Q: What does DFT-r2SCAN give for a (110)-oriented surface of CaW3O9 in Cmcm?
A: The surface energy is 0.87 J/m2.

Task: estimate the the RPA on the volume (on r2SCAN's orbitals) result for RbSbF6 in R-3.
Answer: volume by the RPA 15.89 Å³ per atom